Compound & Symmetry & Case & Functional & Remark & Axial ⁴⁷Ti hyperfine coupling b (A∥ = a + 2b) [MHz] \\
\hline
m-HfO₂ & - & pair made of hafnium-site titanium and lithium at an interstitial site, charge 0, spin 1/2, about C1 symmetry, nucleus: Ti with 7 O at 2.02 to 2.41 Å and 1 Li at 2.31 Å, part of the defect and with the most spin & HSE06 hybrid DFT & transition-metal guests' couplings missed their lab check; the orbital term is left out, and may be large & -16.3 \\
alpha-quartz GeO₂ & - & germanium-site titanium, charge +1, spin 1/2, about C1 symmetry, nucleus: Ti with 4 O at 1.76 to 1.99 Å, part of the defect, 1.99 Å from the atom with the most spin & PBEsol on HSE06 geometries & transition-metal guests' couplings missed their lab check; a lower, rearranged state exists; the orbital term is left out, and may be large & -0.18 \\
MgO & Fm-3m & Na on Mg's site next to Ti on Mg's site, charge 0, spin 1/2, about Cs symmetry, nucleus: Ti with 6 O at 1.98 to 2.12 Å, part of the defect and with the most spin & DD-PBE0 on HSE06 geometries & transition-metal guests' couplings missed their lab check; the orbital term is left out, and may be large & 17.9 \\